Simulation summary

[PBEsol ΔSCF on r²SCAN+rVV10 geometries] hydroxylated w-ZnO(0001) with a bridging OH coverage of 5.6 nm⁻², surface Zn atom (bonded to 5 O, and to Cl of the adsorbate; 0.9 Å below the adsorbate-free surface's top heavy atom) beside intact adsorbed AlCl3, adsorbate coverage of 0.92 per nm² (remark: its lab check passed, but had no case like this; the slab has an unscreened polarization field; partly dissociated, with a bond stretched by over 18%; the slab's own field lowers the top's lines by roughly 0.2 eV against the substrate's; at best metastable, as a reacted form is lower; a bond of the surface opens): Zn 2p3/2 binding energy shift relative to the substrate peak = -0.03 eV
[PBEsol on HSE06 geometries] SiO2 on the polar faces of Al0.25Ga0.75N, Ga dangling bond (backed by three N) (charge +1; 0.7 Å into the Al0.25Ga0.75N from the interface at the metal face (0001) of Al0.25Ga0.75N; nearest its centre are Ga at 0.0 Å, N at 1.9 Å and N at 1.9 Å) in a stack (remark: atoms' shifts narrowly missed their lab check; one small model of the interface): defect-induced initial-state Ga 2p core-level shift for one atom 3.1 Å from the defect center = 0.48 eV, defect-induced initial-state Al 2p core-level shift for one atom 3.2 Å from the defect center = 0.26 eV, defect-induced Ga 2p XPS binding energy shift in the initial-state approximation for an atom located 3.2 Å from the center of the defect, ranked 3rd of the 3 types there in descending order of value = 0.38 eV, initial-state ΔBE(Ga 2p) due to the defect (single atom, 2nd highest ΔBE of 3 site types 3.2 Å from defect center) = 0.44 eV, defect-induced Ga 2p XPS binding energy shift in the initial-state approximation for the one atom of the highest-valued of 3 types located 3.2 Å from the center of the defect = 0.63 eV, defect-induced initial-state N 1s core-level shift for one atom 3.2 Å from the defect center = 0.44 eV